First-principles data

We ran PBEsol on cubic calcium gallate (CaGa2O4) [Fd-3m, #227] and found that its hole mass (harmonic mean over directions) is 3.450 m_e, its shear modulus (Hill average) is 41.14 GPa, its Young's modulus (Hill average) is 113.5 GPa, its elastic constant C11 is 179.0 GPa and its elastic constant C12 is 147.0 GPa.
We ran PBEsol+DMFT on tetragonal copper(II) oxide (CuO) [P42/mmc, #131] (uniaxially strained by -1.2% along [001]) and found that its largest lasting moment of a d shell in the paramagnet is 0.828 μB and its largest instantaneous moment of a d shell is 0.936 μB.
When NaBiTe2 [R3m] is calculated with mTASK, the hole mass (harmonic mean over directions) is 0.645 m_e.
We ran optB88-vdW on trigonal intermetallic Al3Ru2 [P-3m1, #164] (constrained to the Al3Ni2 lattice) and found that its density of states within about 0.2 eV of the Fermi level is 0.282 states/eV per atom.
When rhombohedral intermetallic Ca2Rh3Li [R-3m, #166] is calculated with PBEsol, the elastic constant C13 is 44.43 GPa, the elastic constant C33 is 134.5 GPa, the elastic constant C44 is 25.44 GPa, the largest spin moment on one atom is 0.260 μB, the Poisson's ratio (Hill average) is 0.350 and the longitudinal speed of sound in a polycrystal is 4.677 km/s.
When Ga2Te3 [I41md] (-0.75% biaxial strain in the (001) plane) is calculated with PBEsol (remark: without LO-TO splitting), the highest zone-center phonon frequency is 254 cm-1.
We ran r²SCAN on monoclinic In4SSe [C2/m, #12] (ε_biax = +2% in the (001) plane, all other strains zero) and found that its lowest optical phonon at the zone centre (negative if imaginary) is 37.96 cm⁻¹.
We ran optB86b-vdW on NiPt5Cu4Ga2 [C2/m] (at 8 GPa) and found that its density of states within about 0.4 eV of the Fermi level is 0.421 states/eV per atom.
We ran HSE06 on cubic cadmium(II) sulfide [F-43m, #216] (+2.4% [111] uniaxial strain, lateral dimensions fixed) and found that its calculated band gap is 1.70 eV. Experiment gives unstrained CdS (cubic, F-43m) a band gap of 2.48 eV.
We ran PET-OMat-S+D3(BJ) (machine-learned potential) on WAlO4 [C2/m] (+1% biaxial strain in the (010) plane, other dimensions held) (remark: doubtful; without LO-TO splitting) and found that its highest zone-center phonon frequency is 813 cm-1.
We ran PBEsol on tetragonal lithium titanium sulfide Li4TiS4 [I-42m, #121] and found that its calculated smallest direct gap is 2.778 eV.
When orthorhombic intermetallic NbVW2 [Cmmm, #65] is calculated with HSEsol, the density of states within about 0.2 eV of the Fermi level is 0.570 states/eV per atom and the mean Fermi velocity is 6.262 10⁵ m/s.
We ran PBEsol on monoclinic cadmium mercury selenide CdHgSe2 [Cm, #8] (ε_biax = +1.5% in the (001) plane, all other strains zero) (remark: without LO-TO splitting) and found that its highest zone-center phonon frequency is 172 cm-1.
When trigonal TaHf2Se4Te2 [P3m1, #156] (uniaxially strained by +0.5% along [1-100]) is calculated with HSEsol+SOC, the calculated band gap is 0.00 eV.
We ran HSE06 on rhombohedral magnesium cadmium sulfide Mg2Cd5S7 [R3m, #160] and found that its density is 4.013 g/cm³, its mean distance to the nearest neighbour is 2.505 Å, its lattice constant a is 4.119 Å, its lattice constant c is 70.55 Å and its mean distance from the S site to its 4 nearest neighbours is 2.522 Å.
We ran PBEsol on cubic intermetallic MgRhPdZn [F-43m, #216] and found that its elastic constant C44 is 91.01 GPa, its Poisson's ratio (Hill average) is 0.302, its longitudinal speed of sound in a polycrystal is 5.234 km/s, its transverse speed of sound in a polycrystal is 2.787 km/s and its elastic Debye temperature is 384.1 K.
When orthorhombic intermetallic Ta2ZnAl [Amm2, #38] is calculated with r²SCAN+SOC, the density of states within about 0.2 eV of the Fermi level is 0.436 states/eV per atom and the mean Fermi velocity is 3.999 10⁵ m/s.
We ran r²SCAN on monoclinic Al3Cu2CoCa3Sr3 [Cm, #8] and found that its lattice constant a is 7.434 Å, its lattice constant b is 12.85 Å, its lattice constant c is 8.141 Å, its density is 2.912 g/cm³, its mean distance to the nearest neighbour is 2.800 Å and its β of the conventional cell is 107.6 °.
When Cu2Al2S3Te [C2] is calculated with LDA, the hole mass (harmonic mean over directions) is 0.421 m_e, the shear modulus (Hill average) is 32.73 GPa, the Young's modulus (Hill average) is 87.18 GPa, the Poisson's ratio (Hill average) is 0.332 and the longitudinal speed of sound in a polycrystal is 5.506 km/s.
We ran SCAN on AlB2 [P6/mmm] (+2.4% uniaxial strain along [11-20]) and found that its volume is 8.7 Å³/atom.
When tetragonal barium vanadium nickel arsenide BaVNiAs2 [I-4m2, #119] is calculated with r²SCAN, the volume is 21.2 Å³/atom.
When orthorhombic intermetallic AgAuSn8 [C222, #21] (biaxially strained by +1% in the (100) plane) is calculated with r²SCAN+SOC, the volume is 25.9 Å³/atom.
When HfIr2Cu [I4/mmm] is calculated with r²SCAN, the volume is 15.1 Å³/atom.
We ran HSE06 on orthorhombic SnSiO4 [Cmmm, #65] (at 5 gigapascals) and found that its calculated smallest direct gap is 4.483 eV.
We ran GFN1-xTB (tight binding) on In4AlN5 [R3m] (remark: without LO-TO splitting) and found that its highest zone-center phonon frequency is 507 cm-1.
We ran HSE06 on Sc3S2 [R-3m] (+2.4% uniaxial strain along [0001], other dimensions held) and found that its density of states within about 0.2 eV of the Fermi level is 0.576 states/eV per atom.
When monoclinic GaAlMg2As2O2 [Pc, #7] is calculated with HSE06, the mean electron effective mass is 0.22 m_e.
When rhombohedral potassium cadmium phosphide K4CdP2 [R-3m, #166] is calculated with LDA, the calculated band gap is 0.89 eV.
When Sr3Ca3SnS8 [R-3m] (+1.5% uniaxial strain along [11-20]) is calculated with PET-OMAD-S (machine-learned potential), the volume is 25.7 Å³/atom.
When InGaSSe2 [Cc] (-1% biaxial strain in the (010) plane) is calculated with PBEsol (remark: without LO-TO splitting), the highest zone-center phonon frequency is 371 cm-1.
We ran HSE06+D3(BJ) on BrF5 [Cmc21] (at 4.5 GPa) and found that its calculated band gap is 5.36 eV.
When cubic intermetallic TiV2Au [F-43m, #216] is calculated with MS1, the volume is 14.9 Å³/atom.